First-principles data

Compound; Symmetry; System; Method; Result
AlB₃NP₃; Amm2; -; MACE-MPA-0 (machine-learned potential); ΘD (elastic) 718.6 K
HgMg₂Se₅Zn₂; R3m; (112̄0)-oriented surface, 8.3 Å thin film; HSE06; "mean nearest-neighbor separation 2.481 Å; extent of the slab's atomic coordinates along the surface normal 7.177 Å; shortest interatomic distance d_min 2.393 Å"
Br₄CaLi₂; C2/m; (110)-oriented surface, 16.2 Å thin film; r2SCAN; EA 2.1 eV
Pd4Te; P-421c; -; PBEsol+DMFT; "maximum long-time d-shell magnetic moment in the paramagnetic phase 0.012 Bohr magnetons; largest equal-time local magnetic moment of any d shell 0.648 Bohr magnetons; mass enhancement factor 1.053"